Computed values

amorphous InGaZnO4 of low density (4.75 g/cm³), O atom (bonded to 2 In and 1 Ga; 3.08 Å from the defect) at an O vacancy holding one H (charge -1; as H on metal; the missing O was bonded to 2 In and 1 Ga; nearest metals Ga at 1.8 Å, In at 2.2 Å, Zn at 2.7 Å, Ga at 3.0 Å and In at 3.2 Å) by r2SCAN (remark: such values missed their lab check; a learned potential made the glass; it may ionize in a larger cell; metals trap two of the electrons, and in HSE06 such forms are almost never as stable as charge +1) → ¹⁷O quadrupolar coupling constant C_Q 5.24 MHz, asymmetry parameter η of the electric field gradient tensor 0.42